Simulation summary

PET-MAD corrected by r2SCAN, by classical dynamics gives monoclinic CsPb$_{4}$LaF$_{12}$ (C2, #5) (element: F, temperature: 800, vacancies: 0) a log10 of F's tracer diffusion coefficient (or its upper limit) at 800 K in the perfect crystal, in dynamics under a potential corrected by DFT of -4.95 cm²/s, a log ionic conductivity of F (or its upper limit) at 800 K in the perfect crystal of 0.07 log₁₀ of S/cm and an activation energy of F's diffusion in the perfect crystal, in dynamics under a potential corrected by DFT of 0.28 eV.